According to optB86b-vdW, trigonal La₄Te₂Br₃ (P-3m1, #164) has a density of 5.94 g/cm³, an energy above competing phases of 47 meV/atom and a states at Fermi level of 0.71 per eV per atom.

According to r2SCAN meta-GGA, orthorhombic thallium cadmium triiodide (Pnma, #62) has a volume of 38 Å³ per atom.

At the r²SCAN+rVV10 level, monoclinic GeSiTe₃ (P2₁/c, #14) shows a formation energy of 0.0 eV per atom.

At the r2SCAN meta-GGA level, monoclinic Sc₈FeCu₂ (C2/m, #12) shows a formation energy of -0.1 eV per atom.

At the r²SCAN+rVV10 level, a (1 1 0) slab of tetragonal La₁₆MgPd₁₅Sb₃₂ (I-42m, #121) shows a surface energy of 1.1 J/m².

At the r²SCAN+rVV10 level, a (1 1 2) slab of tetragonal RuCd₃In₈Sn₄As₁₆ (I-4m2, #119) shows a surface energy of 0.8 J/m².

At the G₀W₀@r²SCAN level, orthorhombic Mg₂CdS₃ (Fdd2, #43) shows a computed band gap by G0W0 of 4.30 eV.

At the r²SCAN+rVV10 level, Pb15SbSe16 (Im-3m) shows a magnetic moment of 0.0 μB per atom.

At the r2SCAN meta-GGA level, a (0 0 1) slab of monoclinic Y(SeH)₂Br (P2₁/m, #11) shows a surface energy of 0.1 J/m².

At the r2SCAN meta-GGA level, cubic Sr₂₄Hf₃SiO₃₂ (Pm-3m, #221) shows a volume of 17 Å³ per atom.

At the HSE06 hybrid DFT level, a neutral S vacancy in tetragonal BaPt₂S₃ (P4₁2₁2, #92) (S-rich) shows a formation energy of 2.8 eV.

According to the study of doping limits (r²SCAN, against HSE06's band edges), chalcopyrite copper gallium sulfide has a n-type doping limit below the conduction-band bottom of 0.705 eV and a p-type doping limit above the valence-band top of -0.33 eV.